First-principles data

- In-Ga-O in the amorphous phase (In:Ga at. ratio 1:2), O atom (bonded to 2 In and 2 Ga at 1.96 to 2.16 Å), pristine structure from quench run 8: r2SCAN (remark: such values missed their lab check; a learned potential made the glass; the sign means little, as η is near 1) electric quadrupole coupling constant C_Q of the O-17 nucleus -1.57 MHz, quadrupole asymmetry parameter η 0.98
- In-Ga-O in the amorphous phase (In:Ga at. ratio 1:5), O atom (bonded to 3 Ga; 3.59 Å from the defect) at interstitial H (charge +1; as a hydroxyl; nearest metals Ga at 2.3 Å, Ga at 2.5 Å, In at 2.5 Å, Ga at 2.6 Å and Ga at 3.0 Å): LAK on r2SCAN geometries (remark: such values missed their lab check; a learned potential made the glass) electric quadrupole coupling constant C_Q of the O-17 nucleus 4.83 MHz
- amorphous Ga2O3, O atom (bonded to 3 Ga; 2.64 Å from the defect) at an O vacancy holding one H (charge +1; as H on metal; the missing O was bonded to 3 Ga; nearest metals Ga at 1.9 Å, Ga at 2.0 Å, Ga at 2.4 Å, Ga at 2.8 Å and Ga at 3.6 Å): LAK on r2SCAN geometries (remark: such values missed their lab check; a learned potential made the glass) electric quadrupole coupling constant C_Q of the O-17 nucleus 5.41 MHz
- a-InGaZnO (In:Ga:Zn = 5:1:6), O atom (bonded to 1 In and 2 Zn; 3.64 Å from the defect) at interstitial H (charge -1; as a hydroxyl; nearest metals Zn at 2.5 Å, Zn at 2.6 Å, Ga at 2.6 Å, Zn at 2.7 Å and Zn at 3.0 Å): LAK on r2SCAN geometries (remark: such values missed their lab check; a learned potential made the glass; it may ionize in a larger cell; metals trap two of the electrons, and in HSE06 such forms are almost never as stable as charge +1; includes a lasting rearrangement of the glass) electric quadrupole coupling constant C_Q of the O-17 nucleus 3.57 MHz
- a-InGaZnO (In:Ga:Zn = 1:2:1), O atom (bonded to 3 Ga and 1 Zn; to 2 Ga and 1 Zn without the defect; 3.84 Å from the defect) at interstitial H (charge +1; as a hydroxyl; nearest metals Ga at 2.5 Å, Ga at 2.5 Å, Zn at 2.9 Å, In at 3.0 Å and In at 4.0 Å): r2SCAN (remark: such values missed their lab check; a learned potential made the glass; includes a lasting rearrangement of the glass) electric quadrupole coupling constant C_Q of the O-17 nucleus 5.51 MHz, quadrupole asymmetry parameter η 0.27
- In-Ga-O in the amorphous phase (In:Ga at. ratio 1:1), O atom (bonded to 1 In and 2 Ga; 3.24 Å from the defect) at interstitial H (charge -1; as H on metal; nearest metals Ga at 1.5 Å, In at 2.3 Å, Ga at 3.2 Å, In at 3.3 Å and Ga at 3.3 Å): HSE06 on r2SCAN geometries (remark: such values missed their lab check; a learned potential made the glass; usually not the lowest form at this charge) electric quadrupole coupling constant C_Q of the O-17 nucleus 5.92 MHz
- In-Zn-O in the amorphous phase (In:Zn at. ratio 1:3), O atom (bonded to 1 In and 3 Zn; 2.73 Å from the defect) at an O vacancy holding two H (charge 0; as two H on metals; the missing O was bonded to 1 In and 3 Zn; nearest metals In at 2.0 Å, Zn at 2.1 Å, Zn at 2.1 Å, Zn at 2.3 Å and In at 3.3 Å): r2SCAN (remark: such values missed their lab check; a learned potential made the glass) electric quadrupole coupling constant C_Q of the O-17 nucleus -1.58 MHz, quadrupole asymmetry parameter η 0.88
- Ga-Zn-O in the amorphous phase (Ga:Zn at. ratio 1:1), O atom (bonded to 1 Ga and 2 Zn; 3.03 Å from the defect) at an O vacancy (charge +2; the missing O was bonded to 2 Ga and 1 Zn; nearest metals Ga at 2.0 Å, Ga at 2.1 Å, Zn at 2.5 Å, Ga at 3.3 Å and Ga at 3.4 Å): r2SCAN (remark: such values missed their lab check; a learned potential made the glass; the sign means little, as η is near 1) electric quadrupole coupling constant C_Q of the O-17 nucleus 4.22 MHz, quadrupole asymmetry parameter η 0.95
- In-Ga-O in the amorphous phase (In:Ga at. ratio 3:1), O atom (bonded to 4 In; to 3 In without the defect; 3.54 Å from the defect) at an O vacancy with one H 3.6 Å away (charge -1; as H on metal; the missing O was bonded to 3 In and 1 Ga; the metals nearest to the vacant site are Ga at 1.3 Å, In at 1.7 Å, In at 2.6 Å, In at 2.6 Å and In at 3.7 Å): LAK on r2SCAN geometries (remark: such values missed their lab check; a learned potential made the glass; metals trap two of the electrons, and in HSE06 such forms are almost never as stable as charge +1) electric quadrupole coupling constant C_Q of the O-17 nucleus -2.48 MHz
- a-InGaZnO (In:Ga:Zn = 3:2:1), O atom (bonded to 1 In and 2 Ga; 3.22 Å from the defect) at an O vacancy holding one H (charge +1; as H on metal; the missing O was bonded to 4 In; nearest metals In at 2.0 Å, In at 2.2 Å, In at 2.2 Å, In at 2.3 Å and Ga at 3.3 Å): HSE06 on r2SCAN geometries (remark: such values missed their lab check; a learned potential made the glass) electric quadrupole coupling constant C_Q of the O-17 nucleus 4.23 MHz
- amorphous In-Ga oxide (In:Ga = 2:1), O atom (neighbours Ga at 1.93 Å (which has 6 O), Ga at 2.02 Å (5 O), In at 2.22 Å (6 O), In at 2.23 Å (6 O); 3.0 Å from the defect) at an O vacancy (charge +2; the missing O was bonded to 2 In and 1 Ga; nearest metals Ga at 2.0 Å, In at 2.2 Å, In at 2.6 Å, In at 3.0 Å and Ga at 3.4 Å): HSE06 on r2SCAN geometries (remark: such values missed their lab check; a learned potential made the glass; the sign means little, as η is near 1) electric quadrupole coupling constant C_Q of the O-17 nucleus 2.29 MHz, quadrupole asymmetry parameter η 0.91
- a-InGaZnO (In:Ga:Zn = 1:1:2), O atom (bonded to 2 Ga and 1 Zn; 3.40 Å from the defect) at an O vacancy holding one H (charge +1; as H on metal; the missing O was bonded to 1 Ga and 2 Zn; nearest metals Ga at 1.9 Å, Zn at 1.9 Å, Zn at 2.5 Å, Ga at 3.3 Å and Zn at 3.4 Å): r2SCAN (remark: such values missed their lab check; a learned potential made the glass) electric quadrupole coupling constant C_Q of the O-17 nucleus 4.91 MHz, quadrupole asymmetry parameter η 0.12
- a-InGaZnO (In:Ga:Zn = 2:1:3), O atom (bonded to 2 In, 1 Ga and 1 Zn; 3.66 Å from the defect) at interstitial H (charge -1; as H on metal; nearest metals Zn at 1.7 Å, Zn at 1.9 Å, Zn at 2.5 Å, Zn at 2.8 Å and Zn at 3.1 Å): LAK on r2SCAN geometries (remark: such values missed their lab check; a learned potential made the glass; usually not the lowest form at this charge; includes a lasting rearrangement of the glass) electric quadrupole coupling constant C_Q of the O-17 nucleus -1.44 MHz
- amorphous Ga-Zn oxide (Ga:Zn = 5:1), O atom (bonded to 2 Ga and 1 Zn; to 3 Ga and 1 Zn without the defect; 3.84 Å from the defect) at an O vacancy with one H 2.8 Å away (charge -1; as H on metal; the missing O was bonded to 3 Ga; the metals nearest to the vacant site are Ga at 1.5 Å, Ga at 1.6 Å, Ga at 2.3 Å, Ga at 2.9 Å and Ga at 3.1 Å): LAK on r2SCAN geometries (remark: such values missed their lab check; a learned potential made the glass; metals trap two of the electrons) electric quadrupole coupling constant C_Q of the O-17 nucleus 4.99 MHz
- low-density a-InGaZnO4 (ρ = 4.75 g/cm³), O atom (neighbours Ga at 1.82 Å (which has 4 O), Ga at 1.85 Å (4 O), In at 2.15 Å (5 O); 3.75 Å from the defect) at an O vacancy (charge +2; the missing O was bonded to 1 In, 1 Ga and 2 Zn; nearest metals Zn at 1.9 Å, Ga at 2.2 Å, In at 2.6 Å, Zn at 2.7 Å and Zn at 3.0 Å): HSE06 on r2SCAN geometries (remark: such values missed their lab check; a learned potential made the glass; includes a lasting rearrangement of the glass; the sign means little, as η is near 1) electric quadrupole coupling constant C_Q of the O-17 nucleus 4.77 MHz, quadrupole asymmetry parameter η 0.88
- In-Zn-O in the amorphous phase (In:Zn at. ratio 2:1), O atom (bonded to 2 In and 2 Zn; 3.26 Å from the defect) at interstitial H (charge +1; as a hydroxyl; nearest metals Zn at 2.3 Å, Zn at 2.4 Å, In at 2.7 Å, Zn at 2.9 Å and In at 2.9 Å): LAK on r2SCAN geometries (remark: such values missed their lab check; a learned potential made the glass) electric quadrupole coupling constant C_Q of the O-17 nucleus -1.51 MHz
- a-InGaZnO (In:Ga:Zn = 10:1:1), O atom (bonded to 3 In; 3.93 Å from the defect) at an O vacancy (charge 0; the missing O was bonded to 4 In; nearest metals In at 1.8 Å, In at 2.0 Å, In at 2.4 Å, In at 2.7 Å and In at 3.9 Å): r2SCAN (remark: such values missed their lab check; a learned potential made the glass) electric quadrupole coupling constant C_Q of the O-17 nucleus 3.23 MHz, quadrupole asymmetry parameter η 0.60
- amorphous In-Zn oxide (In:Zn = 1:2), O atom (bonded to 3 In and 1 Zn; 3.54 Å from the defect) at interstitial H (charge -1; as a hydroxyl; nearest metals Zn at 2.2 Å, Zn at 2.4 Å, Zn at 2.5 Å, In at 2.7 Å and In at 2.7 Å): HSE06 on r2SCAN geometries (remark: such values missed their lab check; a learned potential made the glass; metals trap two of the electrons, and in HSE06 such forms are almost never as stable as charge +1; includes a lasting rearrangement of the glass; the sign means little, as η is near 1) electric quadrupole coupling constant C_Q of the O-17 nucleus 1.90 MHz
- In-Zn-O in the amorphous phase (In:Zn at. ratio 5:1), O atom (bonded to 2 In and 1 Zn at 1.85 to 2.04 Å), pristine structure from quench run 4: HSE06 on r2SCAN geometries (remark: such values missed their lab check; a learned potential made the glass) electric quadrupole coupling constant C_Q of the O-17 nucleus 5.37 MHz
- amorphous In-Ga-Zn oxide (In:Ga:Zn = 2:3:1), O atom (neighbours Ga at 1.87 Å (which has 4 O), Ga at 1.88 Å (4 O), In at 2.09 Å (4 O); 3.1 Å from the defect) at an O vacancy holding one H (charge +1; as H on metal; the missing O was bonded to 2 In and 2 Ga; nearest metals Ga at 1.9 Å, Ga at 2.4 Å, In at 2.4 Å, In at 2.8 Å and In at 3.4 Å): r2SCAN (remark: such values missed their lab check; a learned potential made the glass) electric quadrupole coupling constant C_Q of the O-17 nucleus 5.86 MHz, quadrupole asymmetry parameter η 0.25
- amorphous In-Zn oxide (In:Zn = 1:5), O atom (bonded to 4 Zn; 2.85 Å from the defect) at an O vacancy holding two H (charge 0; as two H on metals; the missing O was bonded to 2 In and 2 Zn; nearest metals Zn at 2.1 Å, Zn at 2.1 Å, In at 2.2 Å, In at 2.8 Å and Zn at 3.2 Å): LAK on r2SCAN geometries (remark: such values missed their lab check; a learned potential made the glass; the sign means little, as η is near 1) electric quadrupole coupling constant C_Q of the O-17 nucleus 1.50 MHz
- a-InGaZnO (In:Ga:Zn = 4:1:1), O atom (bonded to 2 In, 1 Ga and 1 Zn; 2.77 Å from the defect) at an O vacancy with one H 4.2 Å away (charge -1; as H on metal; the missing O was bonded to 1 In and 2 Ga; the metals nearest to the vacant site are Zn at 1.7 Å, In at 1.8 Å, In at 2.3 Å, In at 2.4 Å and Ga at 3.5 Å): r2SCAN (remark: such values missed their lab check; a learned potential made the glass; metals trap two of the electrons, and in HSE06 such forms are almost never as stable as charge +1) electric quadrupole coupling constant C_Q of the O-17 nucleus 3.20 MHz, quadrupole asymmetry parameter η 0.63
- a-InGaZnO (In:Ga:Zn = 5:1:3), O atom (bonded to 1 In, 2 Ga and 1 Zn; to 1 In and 2 Ga without the defect; 3.63 Å from the defect) at an O vacancy holding one H (charge -1; as H on metal; the missing O was bonded to 2 In and 2 Zn; nearest metals In at 1.6 Å, In at 2.0 Å, Zn at 2.1 Å, Zn at 3.2 Å and Zn at 3.5 Å): r2SCAN (remark: such values missed their lab check; a learned potential made the glass; metals trap two of the electrons, and in HSE06 such forms are almost never as stable as charge +1; the sign means little, as η is near 1) electric quadrupole coupling constant C_Q of the O-17 nucleus -3.51 MHz, quadrupole asymmetry parameter η 0.91
- a-InGaZnO (In:Ga:Zn = 1:3:2), O atom (bonded to 1 In and 3 Zn; to 1 In and 2 Zn without the defect; 2.97 Å from the defect) at interstitial H (charge -1; as a hydroxyl; nearest metals Ga at 2.4 Å, Ga at 2.7 Å, Ga at 2.7 Å, In at 2.7 Å and In at 2.8 Å): r2SCAN (remark: such values missed their lab check; a learned potential made the glass; metals trap two of the electrons, and in HSE06 such forms are almost never as stable as charge +1) electric quadrupole coupling constant C_Q of the O-17 nucleus -2.52 MHz, quadrupole asymmetry parameter η 0.55
- Ga-Zn-O in the amorphous phase (Ga:Zn at. ratio 2:1), O atom (bonded to 2 Ga and 1 Zn; 2.88 Å from the defect) at an O vacancy with one H 3.4 Å away (charge +1; as H on metal; the missing O was bonded to 2 Ga and 1 Zn; the metals nearest to the vacant site are Ga at 1.7 Å, Ga at 2.0 Å, Zn at 2.1 Å, Ga at 3.3 Å and Zn at 3.4 Å): HSE06 on r2SCAN geometries (remark: such values missed their lab check; a learned potential made the glass) electric quadrupole coupling constant C_Q of the O-17 nucleus 4.98 MHz
- a-InGaZnO (In:Ga:Zn = 2:1:2), O atom (bonded to 2 In and 1 Zn; 3.02 Å from the defect) at interstitial H (charge -1; as H on metal; nearest metals Zn at 1.6 Å, Ga at 2.9 Å, In at 3.0 Å, Zn at 3.0 Å and In at 3.5 Å): HSE06 on r2SCAN geometries (remark: such values missed their lab check; a learned potential made the glass; usually not the lowest form at this charge) electric quadrupole coupling constant C_Q of the O-17 nucleus 4.50 MHz
- amorphous In-Ga-Zn oxide (In:Ga:Zn = 3:1:1), O atom (bonded to 2 In and 1 Ga; 2.40 Å from the defect) at an O vacancy with one H 2.9 Å away (charge -1; as H on metal; the missing O was bonded to 2 In, 1 Ga and 1 Zn; the metals nearest to the vacant site are Ga at 1.4 Å, In at 2.0 Å, In at 2.2 Å, Zn at 2.4 Å and Ga at 3.2 Å): HSE06 on r2SCAN geometries (remark: such values missed their lab check; a learned potential made the glass; the structure isn't a minimum in HSE06; it may ionize in a larger cell; metals trap two of the electrons, and in HSE06 such forms are almost never as stable as charge +1) electric quadrupole coupling constant C_Q of the O-17 nucleus 5.78 MHz
- a-InGaZnO (In:Ga:Zn = 1:4:1), O atom (of a hydroxyl; neighbours Ga at 1.93 Å (which has 4 O), Ga at 1.98 Å (5 O); H at 1.003 Å; 1.0 Å from the defect) at interstitial H (charge +1; as a hydroxyl; nearest metals Ga at 2.3 Å, Ga at 2.4 Å, Ga at 2.7 Å, Ga at 3.0 Å and Ga at 3.0 Å): r2SCAN (remark: such values missed their lab check; a learned potential made the glass) electric quadrupole coupling constant C_Q of the O-17 nucleus 5.03 MHz, quadrupole asymmetry parameter η 0.52
- Ga-Zn-O in the amorphous phase (Ga:Zn at. ratio 1:2), O atom (bonded to 4 Zn; to 5 Zn without the defect; 2.86 Å from the defect) at an O vacancy holding one H (charge +1; as H on metal; the missing O was bonded to 1 Ga and 3 Zn; nearest metals Ga at 1.9 Å, Zn at 2.0 Å, Zn at 2.5 Å, Zn at 2.6 Å and Zn at 3.5 Å): r2SCAN (remark: such values missed their lab check; a learned potential made the glass) electric quadrupole coupling constant C_Q of the O-17 nucleus 2.46 MHz, quadrupole asymmetry parameter η 0.69